Ti3MoW2Se12 (space group P-62m) / LDA (remark: doubtful: the average over energy may be far from the value at the Fermi level itself, and can even change the other way) / N(E) within ~0.4 eV of EF: 0.295 states/eV per atom
Hf1 N3 Nb1 Ti1 (space group I4mm, No. 107), neutral nitrogen vacancy (next to 4 Hf, 1 Nb and 1 Ti), 30-atom cell / r²SCAN+rVV10 / N(E) within ~0.4 eV of EF: 0.361 states/eV per atom
Pt2Si3C3Sn2 (space group P3m1), N substituting for C (next to 1 Si), 1 in 12 / PBEsol / N(E) within ~0.4 eV of EF: 0.229 states/eV per atom
ordered W0.5Mo0.5GeSi (space group Amm2, No. 38), neutral silicon vacancy (next to 3 Ge, 3 Mo, 2 Si and 2 W), 36-atom cell / r2SCAN / N(E) within ~0.4 eV of EF: 0.308 states/eV per atom
Al2 Cu1 Ni1 (space group P4/mmm, No. 123), substitutional silver impurity at the copper site, 25% Ag / PBE / N(E) within ~0.4 eV of EF: 0.245 states/eV per atom
Mo1 N4 Nb1 Ti2 (space group P-3m1, No. 164), neutral molybdenum vacancy, 32-atom cell / PBEsol / N(E) within ~0.4 eV of EF: 0.613 states/eV per atom
Al6 Ti1 W1 (space group C2/m, No. 12), neutral carbon interstitial, 24-atom cell / SCAN / N(E) within ~0.4 eV of EF: 0.288 states/eV per atom
Ge2 Ni3 Pt5 Si6 (space group Pm, No. 6), neutral silicon vacancy (site 6 of 6), 32-atom cell / PBE / N(E) within ~0.4 eV of EF: 0.277 states/eV per atom
Pt1 Ru5 (space group Pmmn, No. 59) / PBEsol / N(E) within ~0.4 eV of EF: 0.925 states/eV per atom / Hill-averaged shear modulus GH: 178.0 GPa / E_Hill: 454.5 GPa / Poisson's ratio (Hill): 0.277 / longitudinal sound velocity vl (polycrystalline): 6.357 km s⁻¹ / aggregate shear-wave velocity VS: 3.531 km s⁻¹
ordered Ta0.5Nb0.5C (space group C2/m, No. 12) / PBE / N(E) within ~0.4 eV of EF: 0.341 states/eV per atom
Ag6 Cd3 Li3 Sn4 (space group Cm, No. 8) / rSCAN / N(E) within ~0.4 eV of EF: 0.230 states/eV per atom
Cd3 Cu1 Th8 (space group P422, No. 89) / r²SCAN+SOC / N(E) within ~0.4 eV of EF: 1.087 states/eV per atom
ZrPt3Si4 (space group Pm) / PBEsol / N(E) within ~0.4 eV of EF: 0.462 states/eV per atom
Cu4 Si2 Zr3 (space group P31m, No. 157), substitutional indium impurity at the silicon site, 1 in 6 / PBE / N(E) within ~0.4 eV of EF: 0.436 states/eV per atom
C1 Hf4 N3 (space group Cmmm, No. 65), substitutional boron impurity at the nitrogen site (site 1 of 2), 8.33% B / r2SCAN / N(E) within ~0.4 eV of EF: 0.225 states/eV per atom
Na2Zn2AsSb (space group P4mm), Li substituting for Zn, 12.5% Li / rVV10 / N(E) within ~0.4 eV of EF: 0.146 states/eV per atom